Calculated properties

Within r2SCAN+rVV10, the etch step (*O)3SiF + HCl(g) → (*O)2SiClF + *OH (HCl breaking the Si-O back bond) on amorphous SiO2 with a free OH density of 1.4 nm⁻² (at the Si that starts bonded to F at 1.58, O at 1.62, O at 1.64 and O at 1.66 Å, whose 1.66 Å bond breaks, 1.45 nm² cell) (remark: one patch of a glass that a learned potential made; one site of one small amorphous model; the surface is metastable, as it has a lower form; so low a frequency is only rough) is found to have a lower bound on the transition state's imaginary frequency of 168 cm-1. The etch step *Al + *OH + HF(g) + HF(g) → *Al-F + HF(g) + H2O(g) (HF turning OH into H2O, with a second HF as the proton's relay) on amorphous Al2O3 surface bearing 7.2 OH per square nanometre (1.11 nm² cell) was studied in r2SCAN+rVV10 (remark: one patch of a glass that a learned potential made; the surface is metastable, as it has a lower form), where its lower bound on the transition state's imaginary frequency equals 150 cm-1. Within r2SCAN+rVV10, the reaction BCl3(g) → BCl2* + Cl* (dissociative adsorption; BCl2 goes to the Si rest atom and Cl to the Si adatom) at an adatom and the nearest rest atom (bare Si and bare Si) on clean Si(111)-2×2 with adatoms (1.54 nm² cell) (remark: so low a frequency is only rough) is found to have a lower bound on the transition state's imaginary frequency of 121 cm-1. The etch step (*Ge)GeF3 + HF(g) + NH3(g) → *GeH + GeF4(g) + NH3(g) (HF breaking the last Ge-Ge back bond, with NH3 as the proton's relay; once the site has reacted with 2 HF) on Ge(110) with every top Ge atom bearing a single H (1.36 nm² cell) was studied in r2SCAN+rVV10 (remark: the saddle covers only a later part of the step), where its lower bound on the transition state's imaginary frequency equals 876 cm-1. Within r2SCAN+rVV10, the etch step Cl2(g) → Cl (on 1 Mg) + Cl (on 1 O) (Cl2 breaking its Cl-Cl bond) on adsorbate-free MgO(100) (1.41 nm² cell) (remark: so low a frequency is only rough) is found to have a lower bound on the transition state's imaginary frequency of 108 cm-1. The etch step (*N)2(*NH)Zr(NH2) + HCl(g) → (*N)2(*NH)ZrCl + NH3(g) (HCl replacing NH2; Zr in place of the reacting Si atom; the site also has a dative bond to *NH) on NH2/NH-terminated β-Si3N4(0001) (6.0 NH2/nm², 6.0 NH/nm²) (1.50 nm² cell) was studied in r2SCAN+rVV10 (remark: the saddle covers only a later part of the step; the saddle may be that of another motion; so low a frequency is only rough), where its lower bound on the transition state's imaginary frequency equals 113 cm-1. Within r2SCAN+rVV10, the reaction MoO2(acac)2 → MoO2(acac)* + acac* (MoO2(acac)2 = bis(acetylacetonato)dioxomolybdenum) on a-TiO2 slab with 4.1 surface OH per nm² (1.46 nm² cell) (remark: an unconfirmed saddle; one patch of a glass that a learned potential made) is found to have a lower bound on the transition state's imaginary frequency of 965 cm-1. The etch step (*Ge)(*GeH)(*Si)Si(OH) + H2O(g) → (*GeH)(*Si)Si(OH)2 + *GeH (H2O breaking the Si-Ge back bond) on Si0.5Ge0.5(100), with OH on each dimer's Si and H on its Ge, on alternate sides of the row (at the Si that starts bonded to O at 1.66, Si at 2.36, Ge at 2.39 and Ge at 2.47 Å, whose 2.39 Å bond breaks, 1.22 nm² cell) was studied in r2SCAN+rVV10 (remark: one random arrangement of the alloy; so low a frequency is only rough), where its lower bound on the transition state's imaginary frequency equals 128 cm-1. Within r2SCAN+rVV10, the reaction H(g) + SiH3* → SiH2* + H2(g) (abstraction by a radical) at a surface C atom on (000-1)-oriented 4H-SiC with an otherwise H-saturated surface (a neighbouring C bears H, 0.98 nm² cell) (remark: the saddle may be that of another motion; so low a frequency is only rough) is found to have a lower bound on the transition state's imaginary frequency of 118 cm-1. Within r2SCAN+rVV10, the etch step *ZrF5 + HF(g) → *ZrF5-F + H (on 1 O) (HF splitting its H-F bond) on fluorinated monoclinic ZrO2(-111), with 18.0 F per nm² (1.33 nm² cell) (remark: the surface is metastable, as it has a lower form; so low a frequency is only rough) is found to have a lower bound on the transition state's imaginary frequency of 55 cm-1. The etch step *Ga + *OH + HBr(g) → *Ga-Br + H2O(g) (HBr turning OH into H2O) on GaN(10-10), with one OH on each top Ga and one H on each top N (0.99 nm² cell) was studied in r2SCAN+rVV10 (remark: the saddle covers only a later part of the step; so low a frequency is only rough), where its lower bound on the transition state's imaginary frequency equals 73 cm-1. Within r2SCAN+rVV10, the reaction In (adatom) + Ga (top layer) → In (top layer) + Ga (adatom) (an adatom's exchange into the top layer) on bare GaN(10-10) (1.32 nm² cell) is found to have a lower bound on the transition state's imaginary frequency of 70 cm-1. The reaction Mo(MeCp)(CO)2(NO) → Mo(MeCp)(CO)2* + NO* (Mo(MeCp)(CO)2(NO) = dicarbonyl(methylcyclopentadienyl)(nitrosyl)molybdenum) on clean (111) surface of platinum (1.07 nm² cell) was studied in r2SCAN+rVV10 (remark: its electronic state is in doubt), where its lower bound on the transition state's imaginary frequency equals 62 cm-1. Within r2SCAN+rVV10, the reaction Ru(C5H5)* + H2 → RuH* + CpH on TiN(111), with a full layer of O in the places of the next N, and H on one O in three, carrying the product of O-H* + RuCp2 → O-Ru(C5H5)* + CpH (0.93 nm² cell) (remark: an unconfirmed saddle; its electronic state is in doubt; the saddle covers only an earlier part of the step) is found to have a lower bound on the transition state's imaginary frequency of 258 cm-1. The reaction N-H* + HfCp(NMe2)3 → N-Hf(C5H5)(NMe2)2* + HNMe2 (HfCp(NMe2)3 = (cyclopentadienyl)tris(dimethylamido)hafnium) on AlN(0001) with 0.75 ML NH2 + 0.25 ML NH3 on the surface Al atoms (1.00 nm² cell) was studied in r2SCAN+rVV10 (remark: the polar slab has an unscreened field), where its lower bound on the transition state's imaginary frequency equals 769 cm-1 and its zero-point correction to the transition-state energy (relative to the separated reactants) equals -0.05 eV.